DFT results

- Co2GaGe(110) (No. 225), 4.0 Å thick: HSE06 (remark: doubtful: the cells may be in different spin or electronic states, so their differences needn't come from the stated change) magnetization M 0.80 Bohr magnetons per atom
- V2In(110) (No. 139), 11.2 Å thick: r²SCAN average nearest-neighbor distance ⟨d_NN⟩ 2.518 Å, film thickness measured between the outermost atomic centers 9.518 Å, minimum nearest-neighbour distance 2.322 Å
- CuSnSbSe3 (No. 11), neutral point defect Sn_i, relative to the pure elements, supercell of 24 atoms: PBEsol E_form 0.91 eV
- Cd2HgSTe2 (No. 119): PBEsol+D3(BJ) calculated E_LUMO − E_HOMO 0.000 eV